| compound | symmetry | case | method | remark | result |
|---|---|---|---|---|---|
| CaGa2Se4 | I422 | Li_Ca defect | r²SCAN+rVV10 with HSE06 band edges | further charges may be stable | no. of unpaired electrons for defect charge 0 1; no. of unpaired electrons for defect charge -1 0.00 |
| CdZnTe2 | P-4m2 | interstitial Cd | r²SCAN+rVV10 with HSE06 band edges | further charges may be stable | no. of unpaired electrons for defect charge +2 0.00; no. of unpaired electrons for defect charge +1 1; no. of unpaired electrons for defect charge 0 0.00 |
| SrY2O4 | Fd-3m | V_Sr defect | r²SCAN with HSE06 band edges | - | no. of unpaired electrons for defect charge +4 0.00; no. of unpaired electrons for defect charge +3 1; no. of unpaired electrons for defect charge +2 0.00; no. of unpaired electrons for defect charge +1 1; no. of unpaired electrons for defect charge 0 0.00; no. of unpaired electrons for defect charge -1 1 |
| Al11O15N | P1 | Mg_Al defect, site 1a at 0.53 0.0 0.48 | r²SCAN with HSE06 band edges | - | no. of unpaired electrons for defect charge 0 1; no. of unpaired electrons for defect charge -1 0.00 |
| Mg2Cd3TeS4 | I-4m2 | V_Mg defect | r²SCAN+rVV10 with HSE06 band edges | further charges may be stable | no. of unpaired electrons for defect charge -1 1; no. of unpaired electrons for defect charge -2 0.00 |
| Sr2ZnP2 | Ibam | C_P defect | r²SCAN+rVV10 with HSE06 band edges | - | no. of unpaired electrons for defect charge +2 1; no. of unpaired electrons for defect charge 0 1; no. of unpaired electrons for defect charge -1 0.00 |
| AgInGeTe4 | I-4 | Cr_In defect | r²SCAN+rVV10 with HSE06 band edges | - | no. of unpaired electrons for defect charge +1 2; no. of unpaired electrons for defect charge 0 3; no. of unpaired electrons for defect charge -1 4; no. of unpaired electrons for defect charge -2 5 |
| orthorhombic Sr2ScGaO5 | - | Eu_Sr defect | r²SCAN with HSE06 band edges | - | no. of unpaired electrons for defect charge +1 6; no. of unpaired electrons for defect charge 0 7 |